Calculated properties

Q: What does GGA-PBEsol give for ordered Ga0.5Al0.5N in #8 (under uniaxial strain of +0.75% in the [100] direction)?
A: The volume is 11.0 Å³ per atom.

Q: What does r²SCAN give for FeRh2In in R-3m (+1% biaxial strain in the (0001) plane) (remark: not the ground state)?
A: The lattice constant a is 4.428 Å, the lattice constant c is 10.69 Å, the density is 10.34 g/cm³, the mean distance to the nearest neighbour is 2.670 Å, the shortest distance from In to its first shell of neighbours is 2.673 Å and the longest distance from In to its first shell of neighbours is 2.707 Å.

Task: estimate the r²SCAN result for Zn4S2SeTe in C2/m.
Answer: formation energy -0.50 eV per atom

Task: estimate the PET-OMat-S (machine-learned potential) result for Ti2AgAl3 in #156 (remark: without LO-TO splitting).
Answer: highest zone-center phonon 296 cm⁻¹